* initially bare cubic TaN(100), then modified (added O: 2.6 per nm²), recoil ejection of O from the surface, single trajectory, topmost O bonded to 1 surface Ta atom and given 9.244 eV of kinetic energy along the outward normal, 0.77 nm² supercell, T = 0 K: r2SCAN molecular dynamics vertical rise Δz of O at 5.46 fs 0.53 Å, vertical rise Δz of O at 12.84 fs 1.06 Å, vertical rise Δz of O at 23.18 fs 1.58 Å, vertical rise Δz of O at 34.46 fs 2.02 Å, vertical rise Δz of O at 50.81 fs 2.54 Å
* O/Ru(0001) at a coverage of 1.3 atoms/nm², recoil ejection of O from the surface, individual trajectory of oxygen recoiling perpendicularly outward from the very top of the slab, initial kinetic energy 6.549 eV, 3 O–Ru bonds to the surface, 0 K, 0.76 nm² cell: r2SCAN molecular dynamics vertical rise Δz of O at 6.28 fs 0.54 Å, vertical rise Δz of O at 14.01 fs 1.06 Å, vertical rise Δz of O at 25.23 fs 1.58 Å, vertical rise Δz of O at 38.55 fs 2.02 Å, vertical rise Δz of O at 59.55 fs 2.54 Å
* reconstructed bare β-Ga2O3(010), recoil ejection of O from the surface, kick 25° from the outward normal at a random open azimuth to the outermost O, which has 2 O-Ga bonds to the surface, 1.37 nm² cell at 0 K, single trajectory after a 9.37 eV recoil: r2SCAN molecular dynamics vertical rise Δz of O at 73.08 fs 3.52 Å
* amorphous HfO2 with no surface termination, recoil ejection of O from the surface, outward normal impulse on the oxygen atom, bound to the surface via 3 hafnium neighbors and recessed 1.21 Å from the highest atom, recoil energy 11.13 eV, one trajectory in a 1.19 nm² cell at 0 K: r2SCAN molecular dynamics (remark: a learned potential made the glass) vertical rise Δz of O at 4.74 fs 0.54 Å, vertical rise Δz of O at 10.08 fs 1.07 Å, vertical rise Δz of O at 15.48 fs 1.50 Å, vertical rise Δz of O at 23.62 fs 2.01 Å, vertical rise Δz of O at 34.92 fs 2.57 Å, vertical rise Δz of O at 45.81 fs 3.02 Å